According to r2SCAN, H6Pr4Se15Th6 (P-6) has an elongation of the Wulff shape of 2.61, a flatness of the equilibrium crystal habit of 1, an area fraction of the dominant facet family in the Wulff shape of 78 %, an average surface energy γ_avg of the Wulff particle of 0.47 J m⁻², an energy of formation for a particle 5 nanometres in size of -1.713 eV per atom and a sphericity of the Wulff shape of 0.82.

According to rev-vdW-DF2, NdReBr (R-3m) has an elongation of the Wulff shape of 1, a flatness of the equilibrium crystal habit of 10.36, an area fraction of the dominant facet family in the Wulff shape of 84 %, an average surface energy γ_avg of the Wulff particle of 0.27 J m⁻² and a sphericity of the Wulff shape of 0.44.

At the r2SCAN level, La5Ni2Si3 (Pm) shows an elongation of the Wulff shape of 1.34, a flatness of the equilibrium crystal habit of 1.08, an area fraction of the dominant facet family in the Wulff shape of 19 %, an average surface energy γ_avg of the Wulff particle of 0.88 J m⁻², an energy of formation for a particle 5 nanometres in size of -0.481 eV per atom and a sphericity of the Wulff shape of 0.92.

According to r²SCAN+rVV10, EuInNa2Sb2 (Pmc21) has an elongation of the Wulff shape of 1.02, a flatness of the equilibrium crystal habit of 1.02, an area fraction of the dominant facet family in the Wulff shape of 44 %, an average surface energy γ_avg of the Wulff particle of 0.41 J m⁻², an energy of formation for a particle 5 nanometres in size of -0.565 eV per atom and a sphericity of the Wulff shape of 0.92.